{"formula": "LaTiN2", "sg": "Pmmn", "xc": "r²SCAN", "reflectance (450 nm) [%]": 21, "reflectance (550 nm) [%]": 19, "reflectance (633 nm) [%]": 40, "reflectance (650 nm) [%]": 41}
{"formula": "Sr2Co5B4", "sg": "Fmmm", "xc": "r²SCAN", "states at the Fermi level [per eV per atom]": 0.45}